{"formula": "amorphous In-Ga-Zn oxide (In:Ga:Zn = 1:3:6)", "case": "Zn atom (neighbours O at 1.85, 1.90 and 1.92 Å; nearest metal Zn at 3.07 Å; 2.31 Å from the defect) at an O vacancy (charge +2; the missing O was bonded to 1 Ga and 3 Zn; nearest metals Zn at 2.3 Å, Zn at 2.5 Å, Zn at 2.6 Å, Ga at 2.8 Å and Zn at 3.2 Å)", "xc": "HSE06 ΔSCF on r²SCAN geometries", "remark": "not checked against measurements; a learned potential made the glass; includes a lasting rearrangement of the glass; without the cell's charged background, about 0.2 eV higher per unit of positive charge", "core-level Zn 2p binding-energy shift (relative to its element's mean in the defect-free film) [eV]": 0.97}
{"formula": "GaP", "case": "(Zn_Ga–Si_Ga) defect complex, charge 0, atom: Zn with 4 P at 2.34 to 2.39 Å, part of the defect", "xc": "HSE06 ΔSCF on r²SCAN geometries", "remark": "such values missed their lab check, which had only other elements; one k-point can split like atoms by about 0.3 eV", "core-level Zn 2p binding-energy shift (relative to Zn on Ga's site at charge -1) [eV]": 0.36}
{"formula": "amorphous In-Zn oxide (In:Zn = 1:2)", "case": "Zn atom (neighbours O at 1.92, 1.97, 2.20 and 2.48 Å; H at 1.66 Å; nearest metal Zn at 2.75 Å; 1.66 Å from the defect) at an O vacancy holding one H (charge +1; as H on metal; the missing O was bonded to 5 Zn; nearest metals Zn at 1.9 Å, Zn at 2.0 Å, Zn at 2.1 Å, Zn at 2.4 Å and Zn at 2.5 Å)", "xc": "r²SCAN ΔSCF", "remark": "not checked against measurements; a learned potential made the glass; without the cell's charged background, about 0.2 eV higher per unit of positive charge", "core-level Zn 2p binding-energy shift (relative to its element's mean in the defect-free film) [eV]": 0.26}
{"formula": "amorphous Ga-Zn oxide (Ga:Zn = 1:5)", "case": "Zn atom (with a share of the trapped electrons; neighbours O at 1.93 and 1.96 Å; H at 2.05 Å; nearest metal Zn at 2.35 Å; 1.82 Å from the defect) at an O vacancy with one H 2.6 Å away (charge -1; as H on metal; the missing O was bonded to 1 Ga and 2 Zn; the metals nearest to the vacant site are Zn at 1.4 Å, Zn at 1.5 Å, Zn at 1.8 Å, Ga at 2.5 Å and Zn at 2.9 Å)", "xc": "LAK ΔSCF on r²SCAN geometries", "remark": "not checked against measurements; a learned potential made the glass; it may ionize in a larger cell; metals trap two of the electrons, and in HSE06 such forms are almost never as stable as charge +1; without the cell's charged background, about 0.2 eV higher per unit of positive charge", "core-level Zn 2p binding-energy shift (relative to its element's mean in the defect-free film) [eV]": 0.24}
{"formula": "amorphous multicomponent oxide with In, Ga and Zn cations in a mole ratio of 1:2:1", "case": "Zn atom (neighbours O at 1.98, 2.01, 2.10 and 2.38 Å; H at 1.78 Å; nearest metal Ga at 3.11 Å; 1.78 Å from the defect) at an O vacancy with one H 2.3 Å away (charge -1; as H on metal; the missing O was bonded to 1 In, 2 Ga and 1 Zn; the metals nearest to the vacant site are Ga at 1.6 Å, In at 1.7 Å, Ga at 2.5 Å, Zn at 2.6 Å and In at 3.7 Å)", "xc": "r²SCAN ΔSCF", "remark": "not checked against measurements; a learned potential made the glass; metals trap two of the electrons, and in HSE06 such forms are almost never as stable as charge +1; without the cell's charged background, about 0.2 eV higher per unit of positive charge", "core-level Zn 2p binding-energy shift (relative to its element's mean in the defect-free film) [eV]": 0.20}
{"formula": "amorphous In-Ga-Zn oxide (In:Ga:Zn = 1:4:1)", "case": "Zn atom (neighbours O at 1.96, 2.04, 2.04, 2.07 and 2.25 Å; nearest metal Ga at 3.03 Å; 3.2 Å from the defect) at an O vacancy (charge +2; the missing O was bonded to 1 In, 2 Ga and 1 Zn; nearest metals In at 2.4 Å, Ga at 2.5 Å, Zn at 2.7 Å, Ga at 2.8 Å and Zn at 3.2 Å)", "xc": "HSE06 ΔSCF on r²SCAN geometries", "remark": "not checked against measurements; a learned potential made the glass; includes a lasting rearrangement of the glass; without the cell's charged background, about 0.2 eV higher per unit of positive charge", "core-level Zn 2p binding-energy shift (relative to its element's mean in the defect-free film) [eV]": -0.21}
{"formula": "amorphous In-Ga-Zn oxide (In:Ga:Zn = 1:1:4)", "case": "Zn atom (neighbours O at 1.97, 2.00 and 2.00 Å; H at 1.67 Å; nearest metal Zn at 3.02 Å; 1.67 Å from the defect) at an O vacancy holding two H (charge 0; as two H on metals; the missing O was bonded to 2 In and 2 Zn; nearest metals In at 2.0 Å, Zn at 2.1 Å, Zn at 2.2 Å, In at 2.9 Å and Ga at 3.1 Å)", "xc": "LAK ΔSCF on r²SCAN geometries", "remark": "not checked against measurements; a learned potential made the glass", "core-level Zn 2p binding-energy shift (relative to its element's mean in the defect-free film) [eV]": 0.28}
{"formula": "a-Ga-Zn-O (cation ratio Ga:Zn = 5:1)", "case": "Zn atom (with a share of the trapped electrons; neighbours O at 1.93, 2.03 and 2.07 Å; nearest metal Ga at 2.48 Å; 1.55 Å from the defect) at an O vacancy holding one H (charge -1; as H on metal; the missing O was bonded to 2 Ga and 2 Zn; nearest metals Zn at 1.6 Å, Ga at 1.8 Å, Ga at 2.1 Å, Zn at 2.2 Å and Ga at 3.2 Å)", "xc": "r²SCAN ΔSCF", "remark": "not checked against measurements; a learned potential made the glass; metals trap two of the electrons; without the cell's charged background, about 0.2 eV higher per unit of positive charge", "core-level Zn 2p binding-energy shift (relative to its element's mean in the defect-free film) [eV]": -0.47}